| formula | theory | remark | segregation energy from its most stable site in bulk Ir (negative if bound) [eV] |
|---|---|---|---|
| boundary diffusion of Ge in fcc Ir along the Σ11 (113)[1$\bar{1}$0] symmetric tilt boundary | RPBE | the same calculation in r2SCAN missed its lab check | -0.53 |